r2SCAN meta-GGA predicts that monoclinic Pd$_{7}$Ga$_{3}$ (space group C2/m, no. 12) has a shortest Pd–Ga distance of 2.52 Å.
HSE06 hybrid DFT predicts that CeNiH4 (space group P21/m) has a computed bandgap of 0.7 eV.
r2SCAN meta-GGA gives Mn$_{2}$GaC MAX phase (space group P6$_{3}$/mmc, no. 194) an avg. Im ε$_{inter}$ for λ from 800 to 2500 nm of 29.
r2SCAN meta-GGA predicts that SrLa3MgAlO8 (space group Amm2) has an elastic shear modulus of 89.5 GPa, an elastic modulus of 225 GPa, a ν of 0.26, a theoretical density of 6.17 g/cm³, a bulk modulus of 153 GPa and a universal elastic anisotropy index of 0.04.
r2SCAN meta-GGA gives monoclinic Ag$_{8}$GaAl$_{2}$ (space group C2/m, no. 12) an Al quadrupolar coupling magnitude of 2.20 MHz and a highest zero-field quadrupole resonance frequency of the Al nuclei of 0.652 MHz.
r2SCAN meta-GGA predicts that monoclinic Li$_{4}$PaS$_{4}$ (space group C2/m, no. 12) has a shortest Li–S distance of 2.41 Å and a shortest Pa–S distance of 2.71 Å.
r2SCAN meta-GGA gives La (space group Im-3m) an interband imaginary permittivity ε″ at 3 eV of 4.9 and an interband imaginary permittivity ε″ at 5 eV of 4.6.
r2SCAN meta-GGA predicts that orthorhombic Pt$_{3}$AgZn$_{4}$ (space group Pmmm, no. 47) has an interband imaginary permittivity ε″ at 0.5 eV of 69, an interband imaginary permittivity ε″ at 0.75 eV of 34, an interband imaginary permittivity ε″ at 1 eV of 16, an interband imaginary permittivity ε″ at 1.25 eV of 11, an interband imaginary permittivity ε″ at 1.5 eV of 10 and an interband imaginary permittivity ε″ at 2 eV of 9.3.